Computed values

WC run on SrCuCrAs2 (space group I-4m2) finished: DOS near EF (about ±0.2 eV) = 0.424 states/eV per atom, spin polarization near the Fermi level = 98.10 %, maximum local spin moment = 2.972 μB
DFT-HSE06 run on GaAu3Mg4 (space group No. 123), (1 1 0)-oriented surface, film 4.6 angstroms in thickness finished: DOS near EF (about ±0.2 eV) = 0.294 states/eV per atom
r²SCAN+D3(BJ) run on L21 AlAu2Sc, (1 1 0)-oriented surface, film 11.5 angstroms in thickness finished: DOS near EF (about ±0.2 eV) = 0.469 states/eV per atom
vdW-DF run on NiRh2Mg (space group No. 119), (1 0 0)-oriented surface, film 7.5 angstroms in thickness finished: DOS near EF (about ±0.2 eV) = 1.273 states/eV per atom
DFT-r2SCAN run on FeMoTa2 (space group No. 225), (1 1 0)-oriented surface, film 4.4 angstroms in thickness finished: DOS near EF (about ±0.2 eV) = 0.952 states/eV per atom
DFT-HSE06 run on ScPt2In, (110) film, about 7 Å thick finished: DOS near EF (about ±0.2 eV) = 0.282 states/eV per atom
DFT-r2SCAN run on IrTaSr (space group No. 129), (1 0 0)-oriented surface, film 9.0 angstroms in thickness finished: DOS near EF (about ±0.2 eV) = 1.175 states/eV per atom
DFT-PBEsol run on CoRhMgSi (space group No. 216) finished: DOS near EF (about ±0.2 eV) = 0.450 states/eV per atom, mean carrier speed at the Fermi energy = 3.397 10⁵ m/s, Hill-averaged shear modulus GH = 78.16 GPa, Young's modulus E in the Hill approximation = 206.2 GPa, C11 = 279.2 GPa, C12 = 145.9 GPa
BEEF-vdW run on Al4CoIr2 (space group No. 166), (0001)-oriented surface, film 19.9 angstroms in thickness finished: DOS near EF (about ±0.2 eV) = 0.536 states/eV per atom
r²SCAN+SOC run on BiPd2 (space group No. 189), (10-10)-oriented surface, film 20.0 angstroms in thickness finished: DOS near EF (about ±0.2 eV) = 0.473 states/eV per atom
WC run on Cu2AuPd2 (space group No. 12), (0 0 1)-oriented surface, film 8.6 angstroms in thickness finished: DOS near EF (about ±0.2 eV) = 0.428 states/eV per atom
r²SCAN+SOC run on InZnY2 (space group No. 123) finished: DOS near EF (about ±0.2 eV) = 0.645 states/eV per atom, mean carrier speed at the Fermi energy = 3.776 10⁵ m/s
DFT-PBEsol run on In2Ni2Ca (space group No. 12), (0 1 0)-oriented surface, film 7.9 angstroms in thickness finished: DOS near EF (about ±0.2 eV) = 0.692 states/eV per atom
DFT (LDA) run on Al3CuRu2 (space group No. 51), (1 0 0)-oriented surface, film 10.4 angstroms in thickness finished: DOS near EF (about ±0.2 eV) = 0.668 states/eV per atom
DFT-HSE06 run on Sn2ZnY, (100) film, thickness t ≈ 9 Å finished: DOS near EF (about ±0.2 eV) = 0.376 states/eV per atom
MS-B86bl run on GaZnNi4Hf2, (10-10) film, around 10 angstroms thick, outermost nickel swapped out for platinum (remark: doubtful) finished: DOS near EF (about ±0.2 eV) = 0.440 states/eV per atom
DFT-r2SCAN run on AuNb4 (space group No. 12), (0 0 1)-oriented surface, film 16.2 angstroms in thickness finished: DOS near EF (about ±0.2 eV) = 0.917 states/eV per atom
HISS run on RhIr2Mg6, (0001) film, slab thickness of about 8 Å, surface indexed in the ordered cell finished: DOS near EF (about ±0.2 eV) = 0.318 states/eV per atom
DFT-PBEsol run on CaCo4As2 (space group P42/mnm), (001) surface, 9.0 Å film finished: DOS near EF (about ±0.2 eV) = 1.214 states/eV per atom, spin polarization near the Fermi level = -33.05 %, maximum local spin moment = 1.270 μB
DFT-PBEsol run on AlMn, (100) film, around 8 Å in thickness, indices relative to the ordered structure's axes, outermost Al exchanged for Ga finished: DOS near EF (about ±0.2 eV) = 0.697 states/eV per atom, spin polarization near the Fermi level = -37.65 %, maximum local spin moment = 2.814 μB
DFT-PBEsol run on HfScN (space group No. 156) finished: DOS near EF (about ±0.2 eV) = 0.689 states/eV per atom, mean carrier speed at the Fermi energy = 2.714 10⁵ m/s, Hill-averaged shear modulus GH = 41.34 GPa, Young's modulus E in the Hill approximation = 112.4 GPa, C11 = 290.8 GPa, C12 = 48.63 GPa
DFT-r2SCAN run on Ir2BaBAs (space group No. 107), (1 0 0)-oriented surface, film 11.9 angstroms in thickness finished: DOS near EF (about ±0.2 eV) = 0.330 states/eV per atom
r²SCAN+rVV10 run on OsLi2Cl6 (space group No. 148), sheet, 2 layers thick finished: DOS near EF (about ±0.2 eV) = 0.501 states/eV per atom, spin polarization near the Fermi level = -100 %, maximum local spin moment = 1.317 μB
DFT-PBEsol run on LiFeN (space group Pmn21), (100) surface, 5.7 Å film finished: DOS near EF (about ±0.2 eV) = 0.406 states/eV per atom, spin polarization near the Fermi level = -58.65 %, maximum local spin moment = 2.172 μB